Simulation summary

[LDA] B4Ir3Rh3Sc2 (P2/m, No. 10), substitutional iron impurity at the iridium site (Fe_Ir) (site 1 of 2), 1 in 6 (remark: doubtful: it includes the strain energy of another functional's geometry): substitution energy E_sub = 0.21 eV
[PET-OMat-S+D3(BJ) (machine-learned potential)] Cl4N6SSe3V2 (P1, No. 1): bulk modulus B0 = 17 GPa
[PET-MAD-S 1.6 (machine-learned potential)] Al2Cu3Ti5 (P3m1, No. 156), neutral aluminum-on-titanium antisite (Al_Ti) (site 4 of 5), 40-atom cell, from the pure elements: defect formation enthalpy ΔHf = -1.05 eV
[r2SCAN+rVV10] Ni5GaSe2 (I4/mmm): unit-cell edge length a = 3.549 Å, cell parameter along the c axis = 18.30 Å, volumetric mass density = 7.508 g/cm3, mean nearest-neighbour distance = 2.353 Å, average spacing between adjacent layers = 9.151 Å